First-principles data

At the HISS level, the (100) surface of Y2Te3 [Fddd] (8.6 Å film) shows a theoretical band gap of 1.78 eV.